Simulation summary

optB86b-vdW on r2SCAN geometries run on niobium nitride (NbN) (space group P-6m2, No. 187), vacancy-mediated Sn diffusion, occupying the Nb lattice site, associated with a missing Nb atom (remark: not checked against measurements) finished: binding energy of the solute–vacancy pair (positive values mean binding) = 0.36 eV
RPBE on r2SCAN geometries run on OsAl (space group Pm-3m, No. 221), vacancy-mediated K diffusion, occupying the Os lattice site, associated with a missing Os atom (remark: not checked against measurements) finished: binding energy of the solute–vacancy pair (positive values mean binding) = 0.72 eV
RPBE on r2SCAN geometries run on trinickel silicide (Ni3Si) (space group Pm-3m, No. 221), vacancy-mediated Al diffusion, occupying the Ni lattice site, associated with a missing Ni atom (remark: not checked against measurements) finished: binding energy of the solute–vacancy pair (positive values mean binding) = 0.09 eV
DFT-r2SCAN run on MoC (space group P-6m2), Ti migration by the vacancy mechanism, on Mo's site, paired with a vacancy of Mo (remark: not checked against measurements) finished: binding energy of the solute–vacancy pair (positive values mean binding) = 0.32 eV
RPBE on r2SCAN geometries run on RuTi (space group Pm-3m, No. 221), vacancy-mediated Zn diffusion, occupying the Ru lattice site, associated with a missing Ru atom (remark: not checked against measurements) finished: binding energy of the solute–vacancy pair (positive values mean binding) = 0.03 eV
PBEsol on r2SCAN geometries run on Ni2Al3 (space group P-3m1), Au migration by the vacancy mechanism, on Ni's site, paired with a vacancy of Ni (remark: not checked against measurements) finished: binding energy of the solute–vacancy pair (positive values mean binding) = 0.13 eV
RPBE on r2SCAN geometries run on molybdenum phosphide (MoP) (space group P-6m2, No. 187), vacancy-mediated Zr diffusion, occupying the Mo lattice site, associated with a missing Mo atom (remark: not checked against measurements; a structure wasn't relaxed in its final electronic state) finished: binding energy of the solute–vacancy pair (positive values mean binding) = 0.04 eV
RPBE on r2SCAN geometries run on vanadium nitride (VN) (space group P-6m2, No. 187), vacancy-mediated Pt diffusion, occupying the N lattice site, associated with a missing N atom (remark: not checked against measurements; may not be converged with the cell's size) finished: binding energy of the solute–vacancy pair (positive values mean binding) = 1.20 eV
RPBE on r2SCAN geometries run on Ti2CN (space group I4_1/amd, No. 141), vacancy-mediated Mn diffusion, ordered alloy, substitutional on the Ti site, paired with a Ti vacancy (remark: not checked against measurements) finished: binding energy of the solute–vacancy pair (positive values mean binding) = 0.32 eV
PBEsol on r2SCAN geometries run on titanium silicon carbide (Ti3SiC2) (space group P6_3/mmc, No. 194), vacancy-mediated Mg diffusion, occupying the Si lattice site, associated with a missing Si atom (remark: not checked against measurements) finished: binding energy of the solute–vacancy pair (positive values mean binding) = -0.02 eV
RPBE on r2SCAN geometries run on hafnium carbide (HfC) (space group Fm-3m, No. 225), vacancy-mediated W diffusion, occupying the Hf lattice site, associated with a missing Hf atom (remark: not checked against measurements) finished: binding energy of the solute–vacancy pair (positive values mean binding) = 0.69 eV
RPBE on r2SCAN geometries run on ruthenium monosilicide (RuSi) (space group Pm-3m, No. 221), vacancy-mediated Sn diffusion, occupying the Si lattice site, associated with a missing Si atom (remark: not checked against measurements) finished: binding energy of the solute–vacancy pair (positive values mean binding) = 0.35 eV
PBEsol on r2SCAN geometries run on tantalum diboride (TaB2) (space group P6/mmm, No. 191), vacancy-mediated Pt diffusion, occupying the Ta lattice site, associated with a missing Ta atom (remark: not checked against measurements) finished: binding energy of the solute–vacancy pair (positive values mean binding) = 0.48 eV
PBEsol on r2SCAN geometries run on dimolybdenum carbide (Mo2C) (space group Pbcn, No. 60), vacancy-mediated Na diffusion, substituting for Mo, with an Mo vacancy partner, cell setting a < c < b (remark: not checked against measurements) finished: binding energy of the solute–vacancy pair (positive values mean binding) = 0.82 eV
optB86b-vdW on r2SCAN geometries run on Ti2AlC (space group P6_3/mmc, No. 194), vacancy-mediated Be diffusion, occupying the Al lattice site, associated with a missing Al atom (remark: not checked against measurements) finished: binding energy of the solute–vacancy pair (positive values mean binding) = 0.03 eV
RPBE on r2SCAN geometries run on ditungsten carbide (W2C) (space group P-31m, No. 162), vacancy-mediated K diffusion, occupying the W lattice site, associated with a missing W atom (remark: not checked against measurements) finished: binding energy of the solute–vacancy pair (positive values mean binding) = 1.89 eV
optB86b-vdW on r2SCAN geometries run on niobium disilicide (NbSi2) (space group P6_222, No. 180), vacancy-mediated Bi diffusion, occupying the Si lattice site, associated with a missing Si atom (remark: not checked against measurements) finished: binding energy of the solute–vacancy pair (positive values mean binding) = 0.88 eV
PBEsol on r2SCAN geometries run on rhodium aluminide (RhAl) (space group Pm-3m, No. 221), vacancy-mediated Zr diffusion, occupying the Al lattice site, associated with a missing Al atom (remark: not checked against measurements) finished: binding energy of the solute–vacancy pair (positive values mean binding) = 0.14 eV